Crystal  Space group  System  experimental value  Theory  Remark  Result
plumbous fluoride (PbF₂)  -  thin film exposing the (001) face, slab thickness of about 8 Å  -  GGA-PBEsol  -  unit cell dimension a 3.857 Å; cell parameter along the b axis 6.395 Å; average nearest-neighbor distance ⟨dNN⟩ 2.350 Å; distance between the outermost atomic planes 5.883 Å
shcherbinaite (divanadium pentoxide)  -  free-standing 2D crystal, 2 layers thick  bulk V2O5 (Pmmn): band gap = 2.3 eV  r2SCAN+D3(BJ)  -  calculated band gap 2.29 eV
CuSnO2  P4mm  -  -  PBE+U  doubtful  N(E) within ~0.2 eV of EF 0.406 states/eV per atom; average band velocity magnitude at EF 3.491 10⁵ m/s
hexagonal titanium(III) nitride (TiN)  P6₃/mmc, no. 194  neutral V_N defect, 36-atom supercell, N-rich conditions  -  GGA-PBE  doubtful: it includes the strain energy of another functional's geometry  formation energy E_f 2.47 eV
orthorhombic rhodium monogermanide (RhGe)  Pnma, no. 62  (100) surface plane, 11.3 Å thick  -  r²SCAN  doubtful: it includes the strain energy of another functional's geometry  surface energy σ 2.16 J/m2
monoclinic Hf₂NbO₈Ti  C2/m, no. 12  -  -  HSEsol  -  net magnetic moment μ 0.08 Bohr magnetons per atom
rhombohedral chromium orthoborate (CrBO₃)  R3̄c, no. 167  neutral Oᵢ defect, cell size N_atoms = 40  -  GGA-PBEsol  -  maximum host-atom displacement 0.742 Å
rock-salt hafnium(IV) carbide  -  (001) surface plane, 7.0 Å thick  -  GGA-PBE  -  N(E) within ~0.2 eV of EF 0.165 states/eV per atom
LiBeAs  P4/nmm  neutral As vacancy, 48-atom cell  -  AM05  -  calculated largest gap near EF 0.908 eV; calculated HOMO-LUMO energy gap ΔEHL 0.000 eV
orthorhombic CHfNZr  Pmn2₁, no. 31  (100) surface plane, 4.8 Å thick  -  GGA-PBE  -  work function φ 3.42 eV
orthorhombic MoW  Cmmm, no. 65  (100) surface plane, 6.3 Å thick  -  MACE-MPA-0 (machine-learned potential)  -  surface energy σ 3.65 J/m2
SnGeO4  P21/c  (001) surface, 9.8 Å film  -  rigid-ion Morse (force field)  -  surface energy σ 2.06 J/m2